magnesium orthogermanate (Pnma, #62), ion: Cu, by: interstitial, directions: 1
functional: r2SCAN (on a learned potential's structures, which DFT didn't relax again where its forces were small, with any size correction from that potential's own relaxations)
diffusion barrier of interstitial copper along the most favourable path: 1.078 eV

Sr3In2O6 (Pmc21)
functional: r2SCAN (on a learned potential's structures, which DFT didn't relax again where its forces were small, with any size correction from that potential's own relaxations)
diffusion barrier of interstitial copper along the most favourable path: 1.30 eV

NaCdVO4 (Cmcm)
functional: r2SCAN (on a learned potential's structures, which DFT didn't relax again where its forces were small, with any size correction from that potential's own relaxations)
diffusion barrier of interstitial copper along the most favourable path: 0.24 eV

rock-salt baria
functional: r2SCAN (on a learned potential's structures, which DFT didn't relax again where its forces were small, with any size correction from that potential's own relaxations)
diffusion barrier of interstitial copper along the most favourable path: 0.496 eV

calcium metastannate (Pnma, #62)
functional: r2SCAN (on a learned potential's structures, which DFT didn't relax again where its forces were small, with any size correction from that potential's own relaxations)
diffusion barrier of interstitial copper along the most favourable path: 0.549 eV

Sr2LaSbO6 (P21/c), ion: Cu, by: interstitial, directions: 1
functional: r2SCAN (on a learned potential's structures, which DFT didn't relax again where its forces were small, with any size correction from that potential's own relaxations)
diffusion barrier of interstitial copper along the most favourable path: 0.91 eV

wurtzite-derived Mg₂SbN₃ (Cmc2₁, #36), ion: Cu, by: interstitial, directions: 1
functional: r2SCAN (on a learned potential's structures, which DFT didn't relax again where its forces were small, with any size correction from that potential's own relaxations)
diffusion barrier of interstitial copper along the most favourable path: 0.413 eV

beta-NaFeO2-type cadmium germanium nitride
functional: r2SCAN (on a learned potential's structures, which DFT didn't relax again where its forces were small, with any size correction from that potential's own relaxations)
diffusion barrier of interstitial copper along the most favourable path: 0.76 eV

TiBiO₃Br (C2/m, #12), ion: Cu, by: interstitial, directions: 1
functional: r2SCAN (on a learned potential's structures, which DFT didn't relax again where its forces were small, with any size correction from that potential's own relaxations)
diffusion barrier of interstitial copper along the most favourable path: 0.324 eV

Co₃La₄O₉ (Pnma, #62)
functional: r2SCAN (on a learned potential's structures, which DFT didn't relax again where its forces were small, with any size correction from that potential's own relaxations)
diffusion barrier of interstitial copper along the most favourable path: 0.337 eV

magnesium hafnate (R3c, #161)
functional: r2SCAN (on a learned potential's structures, which DFT didn't relax again where its forces were small, with any size correction from that potential's own relaxations)
diffusion barrier of interstitial copper along the most favourable path: 1.597 eV

rock-salt magnesium monoxide
functional: r2SCAN (on a learned potential's structures, which DFT didn't relax again where its forces were small, with any size correction from that potential's own relaxations)
remark: here with no correction for the supercell's size
diffusion barrier of interstitial copper along the most favourable path: 0.366 eV

BaSiO3 (P212121)
functional: r2SCAN (on a learned potential's structures, which DFT didn't relax again where its forces were small, with any size correction from that potential's own relaxations)
diffusion barrier of interstitial copper along the most favourable path: 0.169 eV

HfGe₂O₆ (C2/c, #15)
functional: r2SCAN (on a learned potential's structures, which DFT didn't relax again where its forces were small, with any size correction from that potential's own relaxations)
remark: here with no correction for the supercell's size
diffusion barrier of interstitial copper along the most favourable path: 0.44 eV

distorted infinite-layer FeCaO₂
functional: r2SCAN (on a learned potential's structures, which DFT didn't relax again where its forces were small, with any size correction from that potential's own relaxations)
diffusion barrier of interstitial copper along the most favourable path: 0.579 eV

thortveitite-type YPS
functional: r2SCAN (on a learned potential's structures, which DFT didn't relax again where its forces were small, with any size correction from that potential's own relaxations)
diffusion barrier of interstitial copper along the most favourable path: 0.395 eV

Sr3Ga4O9 (P-1)
functional: r2SCAN (on a learned potential's structures, which DFT didn't relax again where its forces were small, with any size correction from that potential's own relaxations)
diffusion barrier of interstitial copper along the most favourable path: 1.224 eV

terbium metaborate (Pbcn, #60)
functional: r2SCAN (on a learned potential's structures, which DFT didn't relax again where its forces were small, with any size correction from that potential's own relaxations)
diffusion barrier of interstitial copper along the most favourable path: 0.314 eV

FeAlTiO5 (Cmc21), ion: Cu, by: interstitial, directions: 1
functional: r2SCAN+U (on a learned potential's structures, which DFT didn't relax again where its forces were small, with any size correction from that potential's own relaxations)
diffusion barrier of interstitial copper along the most favourable path: 1.01 eV

Zn₂La₂O₅ (Pnma, #62)
functional: r2SCAN (on a learned potential's structures, which DFT didn't relax again where its forces were small, with any size correction from that potential's own relaxations)
diffusion barrier of interstitial copper along the most favourable path: 0.532 eV

Ru₂Sr₄O₉ (P321, #150)
functional: r2SCAN (on a learned potential's structures, which DFT didn't relax again where its forces were small, with any size correction from that potential's own relaxations)
diffusion barrier of interstitial copper along the most favourable path: 2.079 eV

double perovskite Ba2MnMoO6 (Fm-3m)
functional: r2SCAN+U (on a learned potential's structures, which DFT didn't relax again where its forces were small, with any size correction from that potential's own relaxations)
diffusion barrier of interstitial copper along the most favourable path: 0.246 eV

Co₃Fe₄P₆O₂₄ (P-1, #2)
functional: r2SCAN+U (on a learned potential's structures, which DFT didn't relax again where its forces were small, with any size correction from that potential's own relaxations)
diffusion barrier of interstitial copper along the most favourable path: 1.451 eV

CaZn(CO3)2 (R-3)
functional: r2SCAN+U (on a learned potential's structures, which DFT didn't relax again where its forces were small, with any size correction from that potential's own relaxations)
diffusion barrier of interstitial copper along the most favourable path: 0.79 eV

magnesite (magnesium carbonate)
functional: r2SCAN+U (on a learned potential's structures, which DFT didn't relax again where its forces were small, with any size correction from that potential's own relaxations)
diffusion barrier of interstitial copper along the most favourable path: 0.753 eV

ScFeCa₃Si₃O₁₂ (Ia-3, #206)
functional: r2SCAN+U (on a learned potential's structures, which DFT didn't relax again where its forces were small, with any size correction from that potential's own relaxations)
diffusion barrier of interstitial copper along the most favourable path: 1.098 eV

ZnCa₂N₂ (I4/mmm, #139)
functional: r2SCAN (on a learned potential's structures, which DFT didn't relax again where its forces were small, with any size correction from that potential's own relaxations)
remark: here with no correction for the supercell's size
diffusion barrier of interstitial copper along the most favourable path: 1.221 eV

MnNaSi₂O₆ clinopyroxene
functional: r2SCAN+U (on a learned potential's structures, which DFT didn't relax again where its forces were small, with any size correction from that potential's own relaxations)
diffusion barrier of interstitial copper along the most favourable path: 0.681 eV

triclinic nickel(II) metavanadate
functional: r2SCAN+U (on a learned potential's structures, which DFT didn't relax again where its forces were small, with any size correction from that potential's own relaxations)
remark: here with no correction for the supercell's size
diffusion barrier of interstitial copper along the most favourable path: 1.408 eV

Al₂GeO₅ (Cmcm, #63)
functional: r2SCAN (on a learned potential's structures, which DFT didn't relax again where its forces were small, with any size correction from that potential's own relaxations)
diffusion barrier of interstitial copper along the most favourable path: 1.214 eV

Lu2Si2O7 (C2/m)
functional: r2SCAN (on a learned potential's structures, which DFT didn't relax again where its forces were small, with any size correction from that potential's own relaxations)
diffusion barrier of interstitial copper along the most favourable path: 0.418 eV

Ti₃PbO₇ (P2₁/m, #11)
functional: r2SCAN (on a learned potential's structures, which DFT didn't relax again where its forces were small, with any size correction from that potential's own relaxations)
diffusion barrier of interstitial copper along the most favourable path: 0.729 eV